formula; symmetry; functional; result
Zr₂Ir₄GaSi₃; P-4m2; r²SCAN; "electric field gradient V_zz at Zr 5.39 ×10²¹ V/m²; Zr quadrupolar asymmetry parameter η_Q 0.10; unsigned quadrupole coupling constant (QCC) of Zr 23.0 MHz; position of the highest-frequency peak in the zirconium NQR spectrum 6.87 MHz; electric field gradient V_zz at Ga -1.86 ×10²¹ V/m²; Ga quadrupolar asymmetry parameter η_Q 0.00"
CsRb3K2F6; C2/m; r²SCAN; "electric field gradient V_zz at Cs 5.31 ×10²¹ V/m²; Cs quadrupolar asymmetry parameter η_Q 0.02; unsigned quadrupole coupling constant (QCC) of Cs 0.440 MHz; position of the highest-frequency peak in the cesium NQR spectrum 0.094 MHz; electric field gradient V_zz at K -0.106 ×10²¹ V/m²; K quadrupolar asymmetry parameter η_Q 0.12"
LaCuGaAl; R3m; r²SCAN; "electric field gradient V_zz at La 0.00 ×10²¹ V/m²; electric field gradient V_zz at Cu 0.24 ×10²¹ V/m²; Cu quadrupolar asymmetry parameter η_Q 0.00; unsigned quadrupole coupling constant (QCC) of Cu 1.29 MHz; position of the highest-frequency peak in the copper NQR spectrum 0.643 MHz; electric field gradient V_zz at Ga 0.27 ×10²¹ V/m²"
GaTaF6; Fm-3m; r²SCAN; "electric field gradient V_zz at Ga 0.00 ×10²¹ V/m²; electric field gradient V_zz at Ta 0.00 ×10²¹ V/m²; electric field gradient V_zz at F 5.08 ×10²¹ V/m²; F quadrupolar asymmetry parameter η_Q 0.00"
LaMnCuSi₂; I-4m2; r²SCAN; "electric field gradient V_zz at Si -2.93 ×10²¹ V/m²; Si quadrupolar asymmetry parameter η_Q 0.89"
MgZrPd₂Cu₂Al₂; P-4m2; r²SCAN; "electric field gradient V_zz at Cu 1.23 ×10²¹ V/m²; Cu quadrupolar asymmetry parameter η_Q 0.69; unsigned quadrupole coupling constant (QCC) of Cu 6.56 MHz; position of the highest-frequency peak in the copper NQR spectrum 3.53 MHz"
Li₂CaP₂O₇; R32; r²SCAN; "electric field gradient V_zz at Li 0.36 ×10²¹ V/m²; Li quadrupolar asymmetry parameter η_Q 0.00; unsigned quadrupole coupling constant (QCC) of Li 0.346 MHz; position of the highest-frequency peak in the lithium NQR spectrum 0.173 MHz; electric field gradient V_zz at Ca -2.49 ×10²¹ V/m²; Ca quadrupolar asymmetry parameter η_Q 0.00"
Ca₃CuAg₂; Pnma; r²SCAN; "electric field gradient V_zz at Cu 3.96 ×10²¹ V/m²; Cu quadrupolar asymmetry parameter η_Q 0.13; unsigned quadrupole coupling constant (QCC) of Cu 21.1 MHz; position of the highest-frequency peak in the copper NQR spectrum 10.6 MHz"
Y2ZnSe; R-3m; r²SCAN; "electric field gradient V_zz at Y 0.75 ×10²¹ V/m²; Y quadrupolar asymmetry parameter η_Q 0.00; electric field gradient V_zz at Zn -7.82 ×10²¹ V/m²; Zn quadrupolar asymmetry parameter η_Q 0.00; unsigned quadrupole coupling constant (QCC) of Zn 23.1 MHz; position of the highest-frequency peak in the zinc NQR spectrum 6.92 MHz"
Ag₃BiTe₃; R-3; r2SCAN+rVV10; "electric field gradient V_zz at Ag -5.40 ×10²¹ V/m²; Ag quadrupolar asymmetry parameter η_Q 0.87; electric field gradient V_zz at Bi 4.24 ×10²¹ V/m²; Bi quadrupolar asymmetry parameter η_Q 0.00; unsigned quadrupole coupling constant (QCC) of Bi 43.3 MHz; position of the highest-frequency peak in the bismuth NQR spectrum 7.22 MHz"
CrPoBr; P3m1; r2SCAN+rVV10; "electric field gradient V_zz at Cr 0.33 ×10²¹ V/m²; Cr quadrupolar asymmetry parameter η_Q 0.00; unsigned quadrupole coupling constant (QCC) of Cr 1.20 MHz; position of the highest-frequency peak in the chromium NQR spectrum 0.600 MHz; electric field gradient V_zz at Po -27.7 ×10²¹ V/m²; Po quadrupolar asymmetry parameter η_Q 0.00"
WMoSi4; P4/mmm; r²SCAN; "electric field gradient V_zz at W -17.1 ×10²¹ V/m²; W quadrupolar asymmetry parameter η_Q 0.00; electric field gradient V_zz at Mo -6.99 ×10²¹ V/m²; Mo quadrupolar asymmetry parameter η_Q 0.00; unsigned quadrupole coupling constant (QCC) of Mo 3.72 MHz; position of the highest-frequency peak in the molybdenum NQR spectrum 1.11 MHz"
SrTiPd6; P4/mmm; r²SCAN; "electric field gradient V_zz at Sr -0.28 ×10²¹ V/m²; Sr quadrupolar asymmetry parameter η_Q 0.00; unsigned quadrupole coupling constant (QCC) of Sr 2.03 MHz; position of the highest-frequency peak in the strontium NQR spectrum 0.339 MHz; electric field gradient V_zz at Ti -0.24 ×10²¹ V/m²; Ti quadrupolar asymmetry parameter η_Q 0.00"
Ag4Cl3F; Pmmn; r²SCAN; "electric field gradient V_zz at F -3.43 ×10²¹ V/m²; F quadrupolar asymmetry parameter η_Q 0.67"
Sr₂NiIn₂Sn₄; I4/mmm; r²SCAN; "electric field gradient V_zz at Sr -0.96 ×10²¹ V/m²; Sr quadrupolar asymmetry parameter η_Q 0.00; unsigned quadrupole coupling constant (QCC) of Sr 7.05 MHz; position of the highest-frequency peak in the strontium NQR spectrum 1.17 MHz; electric field gradient V_zz at In -4.85 ×10²¹ V/m²; In quadrupolar asymmetry parameter η_Q 0.00"
Ti₈C₄N; R-3m; r²SCAN; "electric field gradient V_zz at N -0.64 ×10²¹ V/m²; N quadrupolar asymmetry parameter η_Q 0.00; unsigned quadrupole coupling constant (QCC) of N 0.318 MHz; position of the highest-frequency peak in the nitrogen NQR spectrum 0.239 MHz"